Q: What does r²SCAN give for tetragonal Y₃Co₂B₂N₃ in I4/mmm?
A: The imaginary dielectric function ε_2 (interband only) at 3 eV is 8.4 and the imaginary dielectric function ε_2 (interband only) at 5 eV is 4.8.

Task: estimate the r²SCAN result for hexagonal AgAu₆Zn₂ in P6̄2m.
Answer: imaginary dielectric function ε_2 (interband only) at 3 eV 7.2 and imaginary dielectric function ε_2 (interband only) at 5 eV 4.2

Task: estimate the r²SCAN result for orthorhombic Ta₅Nb in Cmmm.
Answer: imaginary dielectric function ε_2 (interband only) at 0.5 eV 42, imaginary dielectric function ε_2 (interband only) at 0.75 eV 13, imaginary dielectric function ε_2 (interband only) at 1 eV 8.8, imaginary dielectric function ε_2 (interband only) at 1.25 eV 8.5, imaginary dielectric function ε_2 (interband only) at 1.5 eV 8.0 and imaginary dielectric function ε_2 (interband only) at 2 eV 6.7

Task: estimate the r²SCAN result for orthorhombic Sc₆Ni₅Ge in Immm.
Answer: imaginary dielectric function ε_2 (interband only) at 0.5 eV 62, imaginary dielectric function ε_2 (interband only) at 0.75 eV 29, imaginary dielectric function ε_2 (interband only) at 1 eV 15, imaginary dielectric function ε_2 (interband only) at 1.25 eV 9.2, imaginary dielectric function ε_2 (interband only) at 1.5 eV 6.6 and imaginary dielectric function ε_2 (interband only) at 2 eV 7.6